At the r²SCAN+D3(BJ)-ATM level, Rb2PoBr6 (I4/m) shows a theoretical max. energy gap near E_F of 2.952 eV and a theoretical occupied-unoccupied gap of 2.952 eV.

According to TASK, a freestanding sheet of Hf2ZrSe4Te2 (Cm) (2 ML) (remark: doubtful) has an electron affinity (EA) of 4.51 eV.